First-principles data

PtCaP [Pmc2₁] was studied in PET-OMat-S (machine-learned potential), where its average volume per atom equals 20.1 Å3/atom.